Within ωB97M-V/SMD//B3LYP-D4, aqueous Si-N acid hydrolysis of Si(NH2)2(OH)-NHSiH3 (SiN cluster model) with H3O⁺ (associative pathway, 6 additional explicit waters, etchant concentration 1 mol/L) (remark: this method missed its lab check) is found to have a ΔE_elec of the product complex vs. separated reactants of -185.9 kJ/mol.
Within ωB97M-V/SMD//B3LYP-D4, the Ge(GeH3)3-GeH3/H2O etch reaction (germanium cluster model, Ge-Ge bond breaking, H3PO4-assisted, aqueous) (direct reaction in 1 M etchant without forming an adduct, 3 extra explicit solvent waters) (remark: this method missed its lab check; a structure keeps a stray imaginary mode) is found to have a ΔE_elec of the product complex vs. separated reactants of 14.6 kJ/mol.
Within ωB97M-V/SMD//B3LYP-D4, HO2⁻ cleavage of the Si–N bond in Si(NHSiH3)(OH)2–NHSiH3 (Si3N4 cluster model) in aqueous solution, without O–O bond scission (associative pathway, 3 additional explicit waters, etchant concentration 1 mol/L) (remark: this method missed its lab check) is found to have a ΔE_elec of the product complex vs. separated reactants of -86.5 kJ/mol.